Computed values

We ran r²SCAN+rVV10 on monoclinic K₂MgSe₆U₂ in No. 12 and found that its principal EFG component Vzz at the K site is -1.51 ×10²¹ V/m², its η of the EFG at K is 0.06, its magnitude of the K quadrupole coupling constant is 2.21 MHz, its highest-frequency K NQR line is 1.10 MHz, its principal EFG component Vzz at the Mg site is -0.33 ×10²¹ V/m² and its η of the EFG at Mg is 0.22.

We ran DFT-r2SCAN on orthorhombic C₃Sr₂ in No. 43 and found that its n(C 2p) per atom summed over filled states is 3.5 and its VBM-referenced center of mass of the occupied C 2p partial DOS is -3.64 eV.

We ran DFT-r2SCAN on monoclinic AgSScSe in No. 8 and found that its NN Sc–S separation is 2.59 Å, its NN Ag–S separation is 2.66 Å and its NN Sc–Se separation is 2.71 Å.

When Mg in Im-3m is calculated with DFT-r2SCAN, the calculated band gap is 0.0 eV. Experimentally, Mg (hex, P63/mmc) has a band gap of 0 eV (a metal, no gap).